DFT results

Crystal & Space group & Case & Functional & Remark & ΔEf [eV] \\
\hline
Zr4Ag & I4/mmm & neutral C interstitial, 25-atom cell, Zr-rich & LDA & doubtful: it includes the strain energy of another functional's geometry & -1.59 \\